First-principles data

Within an optimally tuned hybrid with spin-orbit coupling, OsSi$_{2}$P$_{4}$ (space group Cm) is found to have a calculated E$_{g}$ of 0.9 eV.
AgPbZn$_{2}$(AsO$_{4}$)$_{3}$ (space group C2/c) was studied in HSE06, where its calculated E$_{g}$ equals 1.2 eV.
Within HSE06, GeSiO$_{4}$ (space group P3$_{1}$21) is found to have a calculated E$_{g}$ of 6.5 eV.
AgZn2AlTe4 (space group I-42m) was studied in HSE06, where its calculated E$_{g}$ equals 2.1 eV.
Measurements on CdAl2S4 (tetragonal, I-4) find a band gap of 4.2 eV (approximate). Within G0W0 with spin-orbit coupling, spinel cadmium thioaluminate (space group Fd$\bar{3}$m) is found to have a calculated E$_{g}$ of 4.1 eV.
Within HSE06, Ca2YMoO5N (space group Cmc21) is found to have a calculated E$_{g}$ of 4.1 eV.
Hg$_{10}$GeTcSe$_{4}$S$_{8}$ (space group Pc) was studied in HSE06, where its calculated E$_{g}$ equals 0.9 eV.
Within HSEsol, Cu$_{11}$Hg$_{6}$ZnSn$_{5}$BTe$_{24}$ (space group P1) is found to have a calculated E$_{g}$ of 0.5 eV.
Al4As3P (space group I-42m) was studied in HSE06, where its calculated E$_{g}$ equals 2.0 eV.
Within HSE06, Mg$_{2}$ScAlO$_{5}$ (space group Cmcm) is found to have a calculated E$_{g}$ of 5.7 eV.
In the lab, Si0.4Ge0.6 (alloy, amorphous) shows an optical gap of 1.41 eV (film, hydrogenated alloy). Within HSE06, Ge$_{3}$Si$_{2}$ (space group P4$_{1}$2$_{1}$2) is found to have a calculated E$_{g}$ of 1.9 eV.
Within HSE06, KMg$_{2}$Al$_{2}$SbTe$_{4}$ (space group C2) is found to have a calculated E$_{g}$ of 2.6 eV.
Zn$_{7}$CoSe$_{8}$ (space group F$\bar{4}$3m) was studied in HSE06, where its calculated E$_{g}$ equals 2.6 eV.
silver tantalate (space group R$\bar{3}$) was studied in r2SCAN, where its calculated E$_{g}$ equals 2.7 eV.
Within HSEsol, Ag$_{31}$Au(SO$_{4}$)$_{8}$Te$_{8}$ (space group R3) is found to have a calculated E$_{g}$ of 1.6 eV.
Na$_{2}$B$_{7}$C$_{2}$N$_{4}$H$_{3}$ (space group Pm) was studied in HSE06, where its calculated E$_{g}$ equals 2.7 eV.